Calculated properties

amorphous-phase InGaZnO$_4$, O atom (bonded to 1 Ga and 2 Zn; 3.12 Å from the defect) at an O vacancy (charge +2; the missing O was bonded to 1 Ga and 2 Zn; nearest metals Zn at 2.6 Å, Zn at 2.8 Å, Zn at 2.9 Å, Ga at 2.9 Å and Ga at 3.5 Å) by HSE06 on r2SCAN geometries (remark: such values missed their lab check; a learned potential made the glass) → ¹⁷O quadrupolar coupling constant C_Q 6.12 MHz